DFT results

We ran PET-OMAD-S (machine-learned potential) on AlScSb2 in R3m, rhombohedral and found that its bulk modulus is 46 GPa.
When Cr2MoSi in Ama2 is calculated with MACE-MPA-0 (machine-learned potential), the bulk modulus is 241 GPa.
When In2Al4P3As3 in Cm, monoclinic is calculated with PET-OMat-S (machine-learned potential), the bulk modulus is 67 GPa.
We ran PBE+D3(BJ) on Te2S in C2, monoclinic and found that its bulk modulus is 33 GPa.